| Compound | Symmetry | Method | Remark | Formation energy [eV/atom] |
|---|---|---|---|---|
| PbSnSbF | Amm2 | PET-MAD-S 1.6 (machine-learned potential) | doubtful: it includes the strain energy of another functional's geometry | -0.60 |
| LuInGa$_2$O$_6$ | R3, rhombohedral | r2SCAN meta-GGA | doubtful: it includes the strain energy of another functional's geometry | -2.41 |